First-principles data

compound, symmetry, theory, bulk modulus [GPa]
Y5Fe2B6, R-3m, r2SCAN meta-GGA, 84
NaGdCl4, P-1, r2SCAN+rVV10, 25
calcium hypophosphite, C2/c, r2SCAN+rVV10, 22
Sc4MgHf2, R-3m, r2SCAN meta-GGA, 65
Co6InAs4, P-6m2, r2SCAN meta-GGA, 146
C20H28N2O4, P-1, r2SCAN+rVV10, 18
Y3Ru4Si12, Cmce, r2SCAN meta-GGA, 156
CaMgAgGe2, I-4m2, r2SCAN meta-GGA, 63